{"compound": "platinum silicide", "space_group": "Pm-3m, #221", "method": "PET-OMAD-S (machine-learned potential)", "isotropic shear modulus μ (Hill approximation) [GPa]": 15.83, "aggregate Young's modulus Y (VRH) [GPa]": 46.20, "relative total energy (Pnma phase taken as zero) [meV per atom]": 435.9, "Hill-averaged Poisson ratio": 0.460, "longitudinal sound speed in the polycrystalline material [km s⁻¹]": 4.026, "speed of sound (shear waves, polycrystal) [km s⁻¹]": 1.102}
{"compound": "Cs6VSiF14", "space_group": "Cmmm", "method": "PBE+U", "mean atomic volume [Å³/atom]": 21.0}
{"compound": "Zn2SSe", "space_group": "P3m1, #156", "system": "(0001) in-plane biaxial strain of -4.5%", "method": "Stillinger-Weber (force field)", "mean atomic volume [Å³/atom]": 20.4}
{"compound": "LiNaS2", "space_group": "P3m1, #156", "system": "(0001) in-plane biaxial strain of +1.5%", "method": "PBEsol+D3", "remark": "doubtful", "hole effective mass (harmonic mean over directions) [m₀]": 1.289}